Relaxed structures from a DFT study of a Ga dangling bond (backed by three N) near the interface of HfO2 on GaN(0001)

They can include metastable forms and reference structures, such as a clean host or a free molecule. Learned potentials proposed many of the starting structures, and made any amorphous part.

A reaction's end (Ga75H6Hf36N75O74), relaxed in r2SCAN:
266
Lattice="11.4785 0 0 -0.4415 11.47 0 0.3635 -0.1144 23.3649" pbc="T T T"
N 6.707 0.419 0.083
N 8.931 2.6 0.067
N 5.766 3.376 0.069
N 2.55 3.976 0.108
N 10.963 4.726 0.132
N 4.875 6.38 0.124
N 1.822 7.024 0.131
N 10.24 7.872 0.104
N 0.986 10.254 0.109
N 0.557 1.592 0.169
N 6.989 8.636 0.212
N 4.15 9.345 0.215
N 7.996 5.639 0.271
N 9.316 10.926 0.323
N 3.656 0.978 0.361
Ga 4.354 4.567 0.713
Ga 0.545 8.429 0.697
Ga 8.807 9.076 0.718
Ga 8.472 0.846 0.779
Ga 10.715 2.915 0.798
Ga 7.537 3.79 0.77
Ga 1.245 5.265 0.79
Ga 9.823 6.107 0.819
Ga 5.828 10.081 0.84
Ga 2.784 10.597 0.762
Ga 5.38 1.627 0.864
Ga 2.232 2.203 0.887
Ga 6.619 6.859 0.945
Ga 3.532 7.603 0.888
Ga -0.349 11.387 0.977
N 8.455 0.766 2.747
N 7.561 3.82 2.746
N 4.428 4.577 2.713
N 0.499 8.396 2.705
N 8.869 9.139 2.723
N 5.365 1.545 2.797
N 2.253 2.261 2.824
N 10.663 3.009 2.775
N 1.341 5.322 2.757
N 9.764 6.105 2.776
N 6.65 6.859 2.85
N 3.56 7.624 2.816
N 5.811 9.979 2.796
N 2.714 10.671 2.756
N -0.389 11.42 2.876
Ga 6.698 0.278 3.42
Ga 3.594 0.983 3.398
Ga 8.889 2.541 3.398
Ga 5.782 3.34 3.385
Ga 2.679 4.064 3.394
Ga 11.069 4.806 3.406
Ga 8.008 5.593 3.424
Ga 4.871 6.337 3.421
Ga 1.778 7.109 3.398
Ga 10.21 7.899 3.378
Ga 7.118 8.67 3.407
Ga 4.042 9.421 3.398
Ga 0.966 10.142 3.419
Ga 9.295 10.916 3.405
Ga 0.488 1.754 3.451
N 5.789 3.319 5.341
N 6.687 0.247 5.364
N 3.585 0.997 5.351
N 0.482 1.77 5.393
N 8.886 2.538 5.364
N 2.688 4.073 5.356
N 11.074 4.828 5.374
N 7.999 5.603 5.378
N 4.892 6.361 5.369
N 1.793 7.119 5.365
N 10.199 7.893 5.355
N 7.117 8.656 5.368
N 4.03 9.41 5.357
N 0.935 10.162 5.377
N 9.31 10.932 5.364
Ga 11.522 -0.024 5.987
Ga 8.447 0.75 5.999
Ga 5.355 1.521 5.958
Ga 2.26 2.277 5.973
Ga 10.646 3.052 6.026
Ga 7.559 3.814 5.984
Ga 4.457 4.58 5.983
Ga 1.359 5.338 6.007
Ga 9.764 6.116 6.015
Ga 6.66 6.876 5.999
Ga 3.563 7.634 5.994
Ga 0.473 8.387 6.021
Ga 8.877 9.156 6.022
Ga 5.791 9.928 5.99
Ga 2.705 10.681 5.986
N 11.523 -0.001 7.942
N 5.365 1.505 7.899
N 2.262 2.281 7.919
N 7.567 3.813 7.934
N 4.469 4.582 7.926
N 5.78 9.92 7.941
N 2.695 10.684 7.933
N 8.449 0.744 7.952
N 10.658 3.063 7.999
N 1.361 5.341 7.976
N 9.757 6.121 7.989
N 6.653 6.882 7.962
N 3.556 7.634 7.957
N 0.458 8.39 7.99
N 8.874 9.169 7.992
Ga 3.598 1.009 8.523
Ga 5.79 3.287 8.522
Ga 2.712 4.057 8.545
Ga 6.674 0.228 8.565
Ga 0.517 1.766 8.592
Ga 8.878 2.527 8.569
Ga 11.077 4.86 8.646
Ga 7.979 5.604 8.582
Ga 4.882 6.362 8.591
Ga 1.798 7.127 8.609
Ga 7.097 8.667 8.614
Ga 4.018 9.418 8.584
Ga 0.922 10.194 8.56
Ga 9.338 10.957 8.615
Ga 10.171 7.894 8.671
N 3.62 1.012 10.443
N 5.797 3.267 10.445
N 6.686 0.209 10.508
N 8.884 2.518 10.53
N 2.75 4.047 10.481
N 7.948 5.598 10.528
N 3.999 9.423 10.541
N 0.914 10.208 10.494
N 0.552 1.781 10.569
N 4.854 6.364 10.557
N 1.772 7.124 10.591
N 7.076 8.68 10.578
N 9.361 10.98 10.582
N 11.083 4.881 10.663
N 10.14 7.911 10.68
Ga 8.417 0.725 11.148
Ga 5.376 1.503 11.123
Ga 2.363 2.277 11.128
Ga 10.66 3.047 11.082
Ga 7.527 3.791 11.057
Ga 4.513 4.536 11.129
Ga 1.455 5.284 11.15
Ga 0.46 8.464 11.136
Ga 2.685 10.731 11.085
Ga 11.572 -0.002 11.246
Ga 6.636 6.892 11.152
Ga 3.542 7.662 11.189
Ga 8.801 9.228 11.24
Ga 5.734 9.951 11.238
Ga 9.654 6.111 11.332
O 5.348 1.275 12.912
O 10.617 2.822 12.933
O 7.506 3.667 12.916
O 4.83 4.242 12.946
O 2.083 5.26 12.949
O 2.49 11.03 12.868
O 8.242 0.77 13.045
O 2.511 2.381 13.011
O 6.386 6.899 12.989
O 0.676 8.642 12.994
O 0.275 0.041 13.131
O 9.131 6.126 13.093
O 3.374 7.852 13.074
O 8.525 9.722 13.053
O 5.634 9.883 13.094
H 9.343 10.16 13.333
H 9.937 8.07 13.788
Hf 8.842 2.514 13.94
Hf 1.538 7.028 13.901
Hf 0.709 1.906 13.979
Hf 6.517 5.108 14.094
Hf 3.97 0.807 14.167
Hf 5.088 7.989 14.212
Hf 3.385 4.333 14.35
Hf 1.274 10.182 14.374
Hf 6.982 10.9 14.414
H 10.078 8.373 14.456
O 4.729 6.019 14.64
O 11.426 5.973 14.661
Hf 9.433 6.218 15.048
O 6.72 8.942 15.034
O 1.905 0.775 15.141
O 8.913 4.171 15.06
O 3.153 10.426 15.15
O 1.512 3.384 15.184
O 10.497 1.819 15.341
O 4.01 2.504 15.447
O 2.421 5.9 15.422
O 5.697 0.356 15.486
O 1.464 8.272 15.489
O 7.881 1.831 15.644
O 7.435 6.361 15.618
O 6.05 4.088 15.764
O 11.306 10.131 15.791
O 8.534 10.663 15.816
O 4.265 8.361 16.166
Hf 0.687 4.908 16.309
O 9.659 7.903 16.427
Hf 10.683 0.161 16.662
Hf 6.053 2.2 16.68
Hf 7.774 8.799 16.707
Hf 4.269 10.398 16.844
Hf 9.304 3.118 16.919
O 9.998 5.239 16.854
Hf 2.517 2.187 17.024
Hf 2.951 7.105 17.03
Hf -0.009 8.588 17.239
O 6.259 10.129 17.213
O 4.624 5.823 17.307
O 2.419 4.327 17.351
Hf 6.649 5.461 17.433
O 0.847 1.154 17.536
O 11.392 3.53 17.542
O 0.715 6.557 17.5
O 3.571 0.5 17.666
O 7.507 3.48 17.652
O 2.016 8.869 17.907
O 9.783 1.413 18.036
O 6.818 7.494 17.968
O 4.427 2.811 18.101
O 10.626 10.218 18.202
O 6.119 0.905 18.338
O 8.206 9.543 18.698
Hf 3.81 4.695 18.8
Hf 10.41 5.66 18.838
O 8.438 5.849 18.794
O 4.409 9.877 18.862
O 3.06 6.699 19.091
Hf 11.525 2.251 19.163
O 10.539 7.678 19.15
Hf 6.39 10.562 19.203
O 2.118 2.716 19.309
O 5.848 4.87 19.268
Hf 4.331 1.132 19.601
O 10.081 3.745 19.59
Hf 2.855 8.939 19.727
Hf 7.884 7.579 19.752
Hf 9.647 10.473 19.961
O 11.403 0.565 20.307
O 8.364 0.171 20.444
O 2.337 10.735 20.351
O 6.428 8.928 20.475
O 5.547 2.503 20.681
O 1.332 5.126 20.733
O 5.712 0.067 20.756
O 1.364 7.917 20.873
O 3.879 4.679 20.959
O 9.041 8.73 21.01
O 10.04 5.911 21.06
O 4.001 7.917 21.124
Hf 6.134 4.404 21.166
O 6.876 6.454 21.2
O 2.953 1.497 21.326
O 11.65 2.852 21.269
O 7.928 3.429 21.255
Hf 10.852 7.832 21.303
O 11.158 9.871 21.26
Hf 2.117 3.341 21.43
Hf 2.63 6.432 21.41
Hf 7.092 1.348 21.502
Hf 1.433 -0.044 21.612
Hf 9.979 3.938 21.633
Hf 5.758 8.022 22.085
H 8.258 5.76 22.643
H 3.972 0.968 22.707
H 9.783 10.813 22.676

A reaction's end (Ga75H6Hf36N75O74), relaxed in HSE06:
266
Lattice="11.4785 0 0 -0.4415 11.47 0 0.3635 -0.1144 23.3649" pbc="T T T"
N 6.715 0.427 0.09
N 8.93 2.601 0.067
N 5.775 3.389 0.07
N 2.558 3.988 0.113
N 10.961 4.729 0.14
N 4.876 6.4 0.143
N 10.248 7.876 0.117
N 0.989 10.259 0.128
N 0.565 1.601 0.17
N 1.833 7.03 0.181
N 7 8.645 0.227
N 4.157 9.352 0.233
N 7.998 5.647 0.277
N 9.324 10.931 0.338
N 3.656 0.988 0.355
Ga 4.364 4.576 0.721
Ga 0.548 8.436 0.72
Ga 8.822 9.08 0.737
Ga 8.48 0.849 0.79
Ga 10.712 2.918 0.796
Ga 7.546 3.794 0.772
Ga 1.245 5.261 0.807
Ga 9.826 6.112 0.828
Ga 2.787 10.606 0.772
Ga 5.382 1.635 0.86
Ga 2.237 2.212 0.893
Ga 3.544 7.614 0.923
Ga 5.838 10.091 0.857
Ga 6.627 6.864 0.957
Ga -0.342 11.397 0.984
N 7.565 3.816 2.748
N 4.433 4.575 2.719
N 0.503 8.395 2.721
N 8.875 9.137 2.736
N 8.459 0.764 2.755
N 5.367 1.545 2.794
N 2.258 2.26 2.828
N 10.666 3.005 2.775
N 1.343 5.317 2.769
N 9.768 6.101 2.783
N 3.566 7.624 2.84
N 5.816 9.978 2.805
N 2.72 10.671 2.763
N 6.655 6.857 2.858
N -0.383 11.42 2.882
Ga 6.701 0.28 3.423
Ga 3.599 0.983 3.404
Ga 8.893 2.538 3.402
Ga 5.787 3.336 3.388
Ga 2.685 4.06 3.402
Ga 11.071 4.798 3.411
Ga 8.012 5.586 3.427
Ga 4.877 6.333 3.431
Ga 1.782 7.103 3.407
Ga 10.215 7.893 3.387
Ga 7.122 8.668 3.414
Ga 4.046 9.423 3.409
Ga 0.971 10.143 3.425
Ga 9.301 10.915 3.411
Ga 0.492 1.754 3.456
N 5.792 3.307 5.344
N 6.689 0.24 5.362
N 3.589 0.987 5.355
N 0.486 1.762 5.396
N 8.889 2.527 5.366
N 2.692 4.061 5.361
N 11.079 4.813 5.376
N 8.002 5.587 5.378
N 4.895 6.348 5.374
N 1.798 7.107 5.371
N 10.204 7.88 5.359
N 7.119 8.646 5.371
N 4.032 9.402 5.362
N 0.941 10.153 5.38
N 9.313 10.923 5.366
Ga 8.448 0.739 6
Ga 5.359 1.51 5.964
Ga 2.264 2.266 5.978
Ga 10.647 3.039 6.031
Ga 7.561 3.799 5.989
Ga 4.461 4.566 5.988
Ga 1.363 5.325 6.01
Ga 9.768 6.099 6.011
Ga 6.664 6.862 5.994
Ga 3.567 7.624 5.997
Ga 0.48 8.377 6.02
Ga 8.882 9.145 6.018
Ga 5.792 9.923 5.988
Ga 2.708 10.672 5.992
Ga 11.085 11.436 5.986
N 11.527 -0.02 7.937
N 5.368 1.486 7.903
N 2.266 2.262 7.924
N 7.568 3.788 7.94
N 4.471 4.561 7.929
N 6.655 6.857 7.95
N 5.778 9.912 7.933
N 2.698 10.667 7.937
N 8.447 0.723 7.951
N 10.656 3.042 8.004
N 1.365 5.323 7.979
N 9.761 6.091 7.978
N 3.561 7.619 7.959
N 0.466 8.371 7.984
N 8.878 9.147 7.983
Ga 3.604 0.989 8.529
Ga 5.789 3.265 8.528
Ga 2.714 4.039 8.548
Ga 6.676 0.21 8.577
Ga 0.519 1.746 8.588
Ga 8.877 2.499 8.577
Ga 11.081 4.839 8.646
Ga 7.982 5.583 8.573
Ga 4.886 6.344 8.585
Ga 1.804 7.109 8.608
Ga 10.178 7.864 8.647
Ga 7.089 8.649 8.586
Ga 4.025 9.403 8.588
Ga 0.924 10.175 8.557
Ga 9.339 10.938 8.603
N 3.627 0.986 10.45
N 6.688 0.19 10.523
N 8.879 2.474 10.546
N 5.793 3.238 10.45
N 2.751 4.021 10.485
N 7.948 5.569 10.517
N 4.856 6.341 10.55
N 7.06 8.657 10.525
N 4.008 9.405 10.542
N 0.914 10.184 10.49
N 0.551 1.755 10.56
N 1.78 7.103 10.591
N 10.155 7.857 10.637
N 9.365 10.952 10.563
N 11.091 4.849 10.66
Ga 7.526 3.763 11.046
Ga 5.378 1.476 11.15
Ga 2.36 2.246 11.115
Ga 10.658 3.017 11.07
Ga 4.514 4.517 11.126
Ga 6.64 6.878 11.12
Ga 0.457 8.437 11.121
Ga 2.686 10.702 11.082
Ga 11.568 -0.027 11.242
Ga 8.422 0.668 11.174
Ga 1.464 5.264 11.152
Ga 3.552 7.644 11.186
Ga 8.818 9.176 11.166
Ga 9.655 6.071 11.327
Ga 5.748 9.931 11.26
H 8.537 9.452 12.685
O 5.344 1.258 12.949
O 10.59 2.779 12.919
O 7.484 3.609 12.905
O 4.843 4.251 12.944
O 2.11 5.264 12.949
O 2.502 10.991 12.871
O 2.509 2.319 13.002
O 6.429 6.908 12.966
O 0.679 8.629 12.98
O 0.318 0.063 13.111
O 8.3 0.603 13.099
O 9.124 5.988 13.085
O 3.409 7.848 13.07
O 5.648 9.908 13.116
H 9.22 8.655 13.462
Hf 8.813 2.465 13.911
Hf 1.568 7.041 13.89
Hf 0.701 1.925 13.966
Hf 6.554 5.116 14.07
Hf 3.908 0.823 14.157
Hf 5.154 8.035 14.18
O 9.623 8.292 14.283
Hf 1.237 10.189 14.347
Hf 3.437 4.371 14.371
O 4.783 6.042 14.623
O 11.457 5.972 14.653
Hf 6.882 11.077 14.65
H 10.016 9.029 14.787
Hf 9.471 6.246 15.019
O 6.79 9.015 15.002
O 1.532 3.408 15.147
O 8.895 4.098 15.062
O 1.821 0.774 15.163
O 3.07 10.471 15.187
O 10.458 1.827 15.35
O 2.454 5.922 15.409
O 5.565 0.383 15.548
O 7.748 1.687 15.527
O 3.981 2.514 15.464
O 1.466 8.281 15.481
O 7.472 6.35 15.608
O 6.028 4.097 15.741
O 11.217 10.064 15.736
O 8.55 10.688 15.87
O 4.287 8.386 16.111
Hf 0.723 4.914 16.292
O 9.687 7.842 16.642
Hf 10.744 0.176 16.669
Hf 6.019 2.234 16.689
Hf 7.811 8.814 16.698
O 10.044 5.212 16.828
Hf 9.379 3.141 16.89
Hf 4.195 10.384 16.866
Hf 2.512 2.216 17.049
Hf 2.985 7.125 17.004
O 6.238 10.177 17.152
O 2.463 4.342 17.324
O 4.647 5.846 17.303
Hf 0.026 8.575 17.256
Hf 6.665 5.477 17.401
O 11.452 3.477 17.474
O 0.764 6.563 17.473
O 0.878 1.128 17.579
O 7.538 3.482 17.575
O 3.564 0.527 17.719
O 6.799 7.524 17.938
O 2.105 8.9 17.878
O 9.805 1.425 18.018
O 4.425 2.824 18.118
O 10.645 10.222 18.195
O 6.144 0.94 18.353
O 8.188 9.563 18.686
Hf 3.827 4.729 18.8
Hf 10.398 5.742 18.811
O 8.446 5.919 18.773
O 4.432 9.887 18.875
O 3.065 6.707 19.074
Hf 11.528 2.263 19.159
O 5.875 4.869 19.247
O 10.747 7.704 19.183
Hf 6.394 10.593 19.171
O 2.087 2.811 19.317
O 10.135 3.809 19.542
Hf 4.37 1.141 19.613
Hf 2.883 8.908 19.738
Hf 7.8 7.612 19.754
Hf 9.663 10.475 19.946
O 11.43 0.562 20.294
O 8.388 0.176 20.437
O 2.352 10.682 20.396
O 6.42 8.969 20.499
O 5.583 2.507 20.692
O 5.748 0.081 20.752
O 1.35 5.155 20.863
O 1.425 7.931 20.943
O 9.067 8.693 20.934
O 3.905 4.684 20.952
O 10.059 5.932 21.036
O 4.037 7.896 21.121
O 7.96 3.445 21.245
Hf 6.151 4.404 21.151
O 6.853 6.471 21.206
O 2.957 1.496 21.285
O 11.64 2.853 21.256
Hf 10.892 7.837 21.303
O 11.136 9.882 21.288
Hf 2.111 3.349 21.429
Hf 7.129 1.353 21.505
Hf 2.67 6.436 21.494
Hf 1.447 -0.056 21.609
Hf 10.003 3.97 21.61
Hf 5.763 8.047 22.117
H 3.967 0.976 22.703
H 8.261 5.769 22.652
H 9.799 10.808 22.695

A reaction's end (Ga75H6Hf36N75O74), relaxed in HSE06:
266
Lattice="11.4785 0 0 -0.4415 11.47 0 0.3635 -0.1144 23.3649" pbc="T T T"
N 6.713 0.428 0.091
N 8.941 2.603 0.08
N 5.773 3.384 0.074
N 2.559 3.981 0.116
N 10.967 4.725 0.147
N 4.876 6.396 0.144
N 10.243 7.875 0.113
N 0.987 10.258 0.125
N 0.562 1.596 0.191
N 1.827 7.026 0.153
N 6.992 8.643 0.224
N 4.153 9.351 0.232
N 7.998 5.645 0.282
N 9.322 10.93 0.339
N 3.658 0.985 0.368
Ga 4.363 4.575 0.719
Ga 0.546 8.433 0.708
Ga 8.814 9.08 0.731
Ga 8.479 0.85 0.789
Ga 10.721 2.917 0.815
Ga 7.545 3.794 0.774
Ga 1.25 5.264 0.801
Ga 9.826 6.111 0.825
Ga 2.785 10.605 0.772
Ga 5.382 1.633 0.868
Ga 2.237 2.207 0.899
Ga 3.534 7.611 0.908
Ga 5.833 10.088 0.852
Ga 6.625 6.865 0.955
Ga -0.344 11.392 0.99
N 4.433 4.582 2.718
N 0.502 8.401 2.714
N 8.873 9.144 2.733
N 8.46 0.771 2.756
N 5.369 1.551 2.801
N 2.258 2.267 2.834
N 10.667 3.012 2.788
N 7.565 3.824 2.751
N 1.345 5.325 2.766
N 9.768 6.109 2.782
N 3.563 7.629 2.83
N 5.815 9.985 2.804
N 2.718 10.677 2.764
N 6.655 6.864 2.858
N -0.385 11.424 2.888
Ga 6.702 0.285 3.424
Ga 3.599 0.989 3.404
Ga 8.893 2.546 3.405
Ga 5.787 3.345 3.388
Ga 2.685 4.069 3.399
Ga 11.073 4.81 3.411
Ga 8.013 5.596 3.426
Ga 4.876 6.341 3.425
Ga 1.781 7.112 3.403
Ga 10.214 7.902 3.383
Ga 7.121 8.675 3.412
Ga 4.045 9.428 3.403
Ga 0.97 10.147 3.425
Ga 9.3 10.921 3.412
Ga 0.493 1.758 3.458
N 5.794 3.323 5.344
N 6.691 0.253 5.366
N 3.591 1.002 5.355
N 0.486 1.774 5.399
N 8.89 2.541 5.37
N 2.693 4.077 5.359
N 11.077 4.832 5.377
N 8.004 5.605 5.378
N 4.896 6.364 5.371
N 1.797 7.123 5.368
N 10.203 7.897 5.358
N 7.121 8.66 5.371
N 4.033 9.415 5.359
N 0.94 10.168 5.381
N 9.313 10.938 5.369
Ga 11.526 -0.02 5.989
Ga 8.451 0.754 6.004
Ga 5.361 1.526 5.961
Ga 2.265 2.281 5.973
Ga 10.649 3.056 6.027
Ga 7.563 3.818 5.986
Ga 4.462 4.583 5.983
Ga 1.363 5.342 6.005
Ga 9.768 6.12 6.013
Ga 6.665 6.878 5.994
Ga 3.568 7.639 5.991
Ga 0.478 8.393 6.019
Ga 8.881 9.162 6.02
Ga 5.793 9.935 5.986
Ga 2.71 10.687 5.987
N 11.526 0.002 7.943
N 5.372 1.51 7.901
N 2.267 2.284 7.917
N 7.573 3.819 7.936
N 4.474 4.583 7.925
N 5.781 9.928 7.933
N 2.701 10.69 7.933
N 8.453 0.747 7.959
N 10.661 3.067 8
N 1.364 5.346 7.972
N 9.761 6.125 7.985
N 6.657 6.881 7.954
N 3.561 7.639 7.953
N 0.464 8.397 7.985
N 8.876 9.174 7.989
Ga 3.604 1.014 8.521
Ga 5.797 3.291 8.521
Ga 2.715 4.061 8.536
Ga 6.677 0.228 8.567
Ga 0.522 1.77 8.586
Ga 8.881 2.532 8.568
Ga 11.08 4.865 8.64
Ga 7.984 5.61 8.581
Ga 4.887 6.366 8.581
Ga 1.803 7.132 8.598
Ga 7.093 8.668 8.595
Ga 4.023 9.422 8.58
Ga 0.928 10.2 8.556
Ga 9.342 10.959 8.614
Ga 10.177 7.9 8.659
N 3.626 1.02 10.441
N 5.808 3.272 10.444
N 6.69 0.205 10.511
N 8.887 2.522 10.531
N 2.751 4.053 10.47
N 7.956 5.606 10.53
N 4.856 6.367 10.547
N 7.069 8.679 10.543
N 4.004 9.426 10.534
N 0.923 10.216 10.488
N 0.557 1.784 10.558
N 1.775 7.129 10.575
N 9.367 10.983 10.591
N 11.084 4.887 10.654
N 10.15 7.924 10.659
Ga 8.423 0.728 11.137
Ga 5.382 1.505 11.12
Ga 2.366 2.284 11.119
Ga 10.669 3.05 11.069
Ga 7.535 3.8 11.059
Ga 4.514 4.539 11.109
Ga 1.457 5.292 11.132
Ga 6.634 6.9 11.135
Ga 0.469 8.472 11.123
Ga 2.694 10.736 11.08
Ga 11.582 0.002 11.248
Ga 3.544 7.665 11.175
Ga 8.807 9.237 11.202
Ga 5.739 9.945 11.246
Ga 9.666 6.131 11.321
O 5.371 1.294 12.91
O 10.633 2.805 12.914
O 7.533 3.699 12.926
O 4.822 4.256 12.928
O 2.066 5.27 12.935
O 2.532 11.031 12.866
O 8.292 0.733 13.036
O 2.52 2.411 13.002
O 6.409 6.941 12.983
O 0.71 8.645 12.976
O 8.328 9.572 13.002
O 0.357 0.07 13.112
O 9.183 6.223 13.089
O 3.38 7.841 13.058
O 5.582 9.888 13.111
H 7.998 8.726 13.329
H 10.112 8.193 13.809
Hf 8.86 2.511 13.923
Hf 1.547 7.037 13.902
Hf 0.723 1.91 13.973
Hf 6.474 5.126 14.079
Hf 3.997 0.806 14.163
Hf 5.074 8.018 14.209
Hf 3.358 4.325 14.317
Hf 1.282 10.201 14.357
Hf 7.017 10.899 14.395
H 10.039 8.542 14.463
O 4.723 6.035 14.615
O 11.446 5.986 14.676
O 9.06 4.15 15.04
Hf 9.457 6.215 15.047
O 6.767 8.923 15.018
O 1.936 0.793 15.132
O 1.526 3.393 15.181
O 3.158 10.44 15.154
O 10.515 1.796 15.323
O 4.023 2.508 15.436
O 2.432 5.893 15.413
O 5.716 0.358 15.481
O 1.479 8.28 15.48
O 7.897 1.85 15.62
O 7.457 6.3 15.585
O 6.061 4.087 15.748
O -0.137 10.146 15.802
O 8.532 10.676 15.832
O 4.273 8.371 16.151
Hf 0.7 4.914 16.315
O 9.664 7.909 16.413
Hf 10.707 0.165 16.659
Hf 6.075 2.209 16.665
Hf 7.8 8.841 16.721
Hf 4.27 10.409 16.846
Hf 9.336 3.123 16.899
O 10.003 5.257 16.88
Hf 2.537 2.193 17.008
Hf 2.961 7.104 17.02
Hf 0.01 8.587 17.229
O 6.251 10.121 17.217
O 4.637 5.826 17.303
O 2.429 4.327 17.354
Hf 6.662 5.459 17.417
O 0.867 1.161 17.532
O 11.398 3.525 17.529
O 0.747 6.567 17.48
O 7.531 3.492 17.624
O 3.58 0.514 17.669
O 6.848 7.488 17.935
O 2.03 8.862 17.904
O 9.809 1.425 18.024
O 4.446 2.82 18.09
O 10.61 10.209 18.192
O 6.123 0.905 18.326
O 8.192 9.547 18.712
Hf 3.823 4.704 18.797
O 8.436 5.856 18.832
Hf 10.397 5.671 18.854
O 4.401 9.888 18.863
O 3.071 6.697 19.085
O 10.598 7.676 19.149
Hf 11.545 2.25 19.156
Hf 6.378 10.567 19.209
O 2.146 2.725 19.317
O 5.862 4.872 19.257
Hf 4.353 1.161 19.584
O 10.119 3.751 19.602
Hf 2.86 8.921 19.729
Hf 7.844 7.586 19.757
Hf 9.65 10.469 19.958
O 11.413 0.556 20.29
O 8.367 0.168 20.446
O 2.313 10.689 20.373
O 6.408 8.928 20.481
O 5.723 0.084 20.747
O 5.571 2.509 20.674
O 1.361 5.112 20.779
O 1.377 7.902 20.894
O 3.905 4.681 20.959
O 9.044 8.705 20.982
O 10.072 5.905 21.073
O 4.004 7.91 21.136
Hf 6.155 4.405 21.152
O 6.862 6.459 21.215
O 2.963 1.473 21.321
O 11.675 2.834 21.272
O 7.948 3.424 21.266
Hf 10.859 7.831 21.302
O 11.135 9.874 21.281
Hf 2.14 3.33 21.43
Hf 2.644 6.428 21.441
Hf 7.106 1.352 21.505
Hf 1.434 -0.051 21.612
Hf 10.012 3.931 21.643
Hf 5.752 8.028 22.108
H 3.964 0.973 22.715
H 8.263 5.762 22.656
H 9.798 10.809 22.695
